Calculated properties

| Formula | Symmetry | Case | Method | Remark | Result |
|---|---|---|---|---|---|
| α-cristobalite SiO2(101) with 4.9 single silanols per nm², after adsorbing 3.7 HCl per nm² | - | 1.63 nm² cell | r2SCAN+rVV10 | from a provisional projection | initial mean ICOHP of intact Si–O backbonds, surface Si later bonded to 1 added Cl -9.00 eV; mean ICOHP of the intact Si–O back bonds after modification, for surface Si bonded to 1 added Cl -8.86 eV |
| initially bare β-Si3N4(10-10), after replacing 2 N by 3 O at 6.0 places per nm² | - | 1.32 nm² cell | r2SCAN+rVV10 | the slab may be too thin | mean Bader charge of lifted surface Si bonded to 3 O from the added atoms, before modification 3.11 e; final mean Bader charge on lifted surface Si with 3 bonds to added O 3.31 e; average length of the intact Si–N back bonds before surface modification (lifted surface Si bonded to 3 added O) 1.675 Å; final mean length of the Si–N back bonds that survive modification, for surface Si lifted and bonded to 3 added O 1.736 Å |
| clean (110) facet of W | - | reaction BuCN → C5H8N* + H* (by C-H scission; BuCN = pentanenitrile), lateral cell area: 1.13 nm² | r2SCAN+rVV10 | this method missed its lab check on barriers | energy barrier with respect to the adsorbed state 0.77 eV; saddle-point energy relative to the isolated reactants -3.37 eV |
| atomic carbon adsorbed as a layer on Co/Si-terminated CoSi2(110) | - | simulation cell of 1.21 nm² in the surface plane | r2SCAN+rVV10//rev-vdW-DF2 | not checked against measurements | integral formation energy per adsorbate at 0.8 nm⁻², CH4(g)/H2(g) references 2.24 eV; integral formation energy per adsorbate at 2.5 nm⁻², CH4(g)/H2(g) references 2.35 eV |
| amorphous InGaZnO4 of low density (4.75 g/cm³) | - | O atom (bonded to 2 In and 1 Ga; 3.82 Å from the defect) at interstitial H (charge +1; as a hydroxyl; nearest metals Zn at 2.4 Å, In at 2.5 Å, Zn at 2.8 Å, Zn at 2.9 Å and Ga at 3.2 Å) | DFT (r2SCAN) | such values missed their lab check; a learned potential made the glass; includes a lasting rearrangement of the glass | ¹⁷O quadrupolar coupling constant C_Q 5.48 MHz; asymmetry parameter η of the electric field gradient tensor 0.09 |
| WSi2 | I4/mmm, tetragonal | C11b, uniaxial tension along [100] superimposed on a constant 4 GPa hydrostatic pressure, remaining stresses relaxed, stress and strain zeroed at the hydrostatic state | DFT (r2SCAN) | - | frequency of the softest non-translational phonon mode in a small supercell under 10% tensile strain (negative values denote imaginary modes) 2.83 THz; frequency of the softest non-translational phonon mode in a small supercell under 12.5% tensile strain (negative values denote imaginary modes) 1.66 THz |
| the reaction SiH3CH3* → SiH2CH3* + H* on Si-terminated ZrSi2(021) (axes c < a < b) | - | - | r2SCAN+rVV10//rev-vdW-DF2 | the same calculation in rev-vdW-DF2 missed its lab check; DFT didn't follow the whole path | E_a from the adsorbed reactant 0.24 eV; apparent activation barrier, referenced to the gas-phase reactant -0.23 eV |
| P21/c-phase HfO2 with 12.5% of the cation sites taken by Y and 6.25% of the anion sites taken by F | - | σ = 0, single SQS configuration, Hf28Y4O60F4 | DFT (PBEsol) | - | ε_r^S (static, mean) 17.4; lowest principal static κ at fixed strain 14.9; ε_2^S (static, ε_1^S ≤ ε_2^S ≤ ε_3^S, principal values) 18.1; ε_max^S (static, largest principal value) 19.2 |